Computed values

When monoclinic BrN2Sr2 [C2/c] is calculated with r²SCAN, the electron effective mass mn* (density of states) is 2.5 mₑ, the effective density of states at the conduction band edge at 300 K is 1e+20 cm⁻³, the energy offset of the next same-spin conduction band is 0.06 eV, the effective hole mass is 4.5 mₑ, the mdh* is 5.9 mₑ and the valence-band effective DOS at 300 K is 3.6e+20 cm⁻³. When Bi6Zn2Ru8O27 [C2] is calculated with r²SCAN, the volume per atom is 12.5 Å³ per atom. When trigonal Ce2O6Pu [P-3m1] is calculated with r²SCAN, the Pu–O nearest-neighbor distance is 2.33 Å and the Ce–O nearest-neighbor distance is 2.34 Å. When hexagonal AsCoMn [P-62m] is calculated with r²SCAN, the G is 62.5 GPa, the elastic modulus is 162 GPa, the Poisson ratio is 0.30, the volumetric mass density is 7.95 g/cm³, the bulk modulus B is 133 GPa and the A^U is 0.09. We ran r²SCAN on hexagonal Al3IrLa3Sn2 [P-62m] and found that its absorptive part of the interband relative permittivity at 0.5 eV is 9.5, its absorptive part of the interband relative permittivity at 0.75 eV is 12, its absorptive part of the interband relative permittivity at 1 eV is 19, its absorptive part of the interband relative permittivity at 1.25 eV is 20, its absorptive part of the interband relative permittivity at 1.5 eV is 27 and its absorptive part of the interband relative permittivity at 2 eV is 21. We ran r²SCAN+rVV10 on orthorhombic Cd2Cl4Cs3F3 [Imm2] and found that its electron effective mass m* is 0.49 mₑ. We ran r²SCAN on orthorhombic Ru5Y6Zn [Immm] and found that its wavelength of the dip in reflectivity is 440 nm and its reflectivity at the dip is 39 %. When tetragonal europium oxyfluoride (EuOF) [P4/nmm] is calculated with r²SCAN, the volume per atom is 14.2 Å³ per atom.